Calculated properties

one Mg adatom at the A step of Co(0001), the step with a square microfacet; RPBE (remark: the same calculation in r2SCAN+rVV10 missed its lab check on barriers); hopping activation energy on the upper side of the step, on the terrace 0.020 eV; step-edge crossing barrier for a downward hop, referenced to the adatom at the upper edge 0.504 eV; Ehrlich–Schwoebel barrier for hopping (step-descent saddle energy minus terrace saddle energy) 0.483 eV; exchange barrier for interlayer transport down the step, measured from the upper-edge site 0.822 eV; E_ES (exchange), descent saddle relative to terrace saddle 0.802 eV
InGaZnO4 (R3m) with B on 11.1% of the In sites (1.4×10²¹ cm⁻³), crystal with Ga and Zn in separate layers, periodic array of neutral dopants, at the undoped r2SCAN lattice, second-lowest competing form, site symmetry m; r2SCAN meta-GGA (remark: not checked against measurements); energy relative to the preferred form with site symmetry m 0.29 eV; ⟨d_NN⟩ around B 2.267 angstrom; shortest B nearest-neighbor distance 1.393 angstrom; maximum nearest-neighbour distance of B 3.230 angstrom; B off-center displacement 1.10 angstrom
TiSi [Pnma], antisite disorder, long-range order parameter 0.50, where 1 is ordered and 0 random, begun with parallel moments, atoms at rest, averaged over directions; PBEsol + Kubo-Greenwood (remark: not checked against measurements; the lattice partly rebuilt itself on relaxing; a cell changed shape, which a film might not allow; relaxed without spin); residual resistivity ρ_↑ of the spin channel parallel to the initial magnetic moments 370 μΩ·cm; ρ_0↓ (↓ = spin antiparallel to the starting moments) 370 μΩ·cm
Y/W co-doped tetragonal Hf0.5Zr0.5O2 (P42/nmc) with 6.25% Y and 3.12% W on the cation sites, 0 GPa, Zr15Hf14Y2WO64 quasirandom supercell, single configuration; HSE06 hybrid DFT (remark: not checked against measurements); pseudocubic lattice parameter, shortest axis 5.084 angstrom; middle pseudocubic lattice parameter 5.102 angstrom; longest pseudocubic lattice constant 5.196 angstrom
interstitial fluorine in amorphous indium gallium zinc oxide (In:Ga:Zn = 2:1:1), charge -1, as a fluoride ion, with F bonded to In at 2.14 Å, Zn at 2.26 Å, Ga at 2.30 Å; r2SCAN meta-GGA (remark: a learned potential made the glass); highest local vibrational mode frequency of the defect (harmonic, frozen host) 396 cm-1; Bader charge on that F atom -0.81 e
reaction Zr(CH3O)(MeCp)2(CH3)* + H* → Zr(CH3O)(MeCp)2* + CH4* on Si-terminated ZrSi2(021) (axes c < a < b); optB88-vdW//rev-vdW-DF2 (remark: this method puts whole depositions too far uphill); ΔE of reaction with adsorbates at infinite separation -0.38 eV
thermal ALD of Mo on Mo(321) from Mo(PhEt)2, then HCOOH, doses: 10 Pa for 2 s then 100 Pa for 10 s, with 5 s purges, PhEt: ethylbenzene; a mean-field microkinetic model on optB88-vdW//rev-vdW-DF2 (worse than guessing on published processes) (remark: this model missed its lab check; every site acts as a step edge in the model; the precursor already loosens a ligand as it lands; the model has no sink for the precursor's carbon, so any that stays limits growth; saturation is unsure, as dense layers rebuild the surface; no growth of Mo, with solid C favoured; that may be false, as this functional puts deposition too far uphill); net growth per cycle (GPC) of Mo at 200 °C 0.00 atoms/nm²; net growth per cycle (GPC) of Mo at 300 °C 0.00 atoms/nm²
F at the Σ5 (310)[001] symmetric tilt grain boundary in fcc Al, solute coverage 0.99 atoms/nm²; RPBE (remark: the same calculation in r2SCAN missed its lab check); energy change on moving the solute from its most stable bulk Al site to the most stable segregation site (negative if bound) -0.56 eV
a-In-Ga-O (cation ratio In:Ga = 1:5), O atom (bonded to 1 In and 2 Ga; 2.63 Å from the defect) at interstitial H (charge +1; as a hydroxyl; nearest metals Ga at 2.3 Å, Ga at 2.5 Å, Ga at 2.7 Å, In at 2.9 Å and In at 3.1 Å); HSE06 on r2SCAN geometries (remark: such values missed their lab check; a learned potential made the glass; the sign means little, as η is near 1); C_Q (e²qQ/h) of ¹⁷O -4.19 MHz
α-quartz SiO2(0001) with a geminal silanol density of 9.7 nm⁻², C atom (in C12H33N4Zr; bonded to 3 H and N; one of 4 alike) of reacted Zr(NEtMe)4 (turned into C12H33N4Zr (with H from the slab, on O)), at a coverage of 0.70/nm²; PBEsol ΔSCF on r2SCAN+rVV10 geometries (remark: not checked against measurements; other products may be lower); C 1s core-level shift (CLS) vs. gas-phase Zr(NEtMe)4 C bonded to 3 H and N, mean of 4 alike atoms -0.10 eV
Zn2SnO4 (dizinc stannate) [P4122], Ti substituting for Sn (Ti_Sn); r2SCAN meta-GGA (remark: this charge state isn't settled); nearest-neighbour distance d_NN of Ti (neighbour: O), charge +1 1.84 angstrom; Ti displacement from the ideal lattice site, charge state +1 0.16 angstrom
rhombohedral lanthanum aluminum oxide [R-3c], Sc substituting for Al (Sc_Al), q = 0; r2SCAN meta-GGA (remark: such values missed their lab check, which had only other elements); ΔE_B(La 3d) relative to the perfect crystal (initial state, mean of 8 atoms 3.3 Å from the defect centre) 0.03 eV; ΔE_B(Al 2p) relative to the perfect crystal (initial state, mean of 6 atoms 3.8 Å from the defect centre) -0.14 eV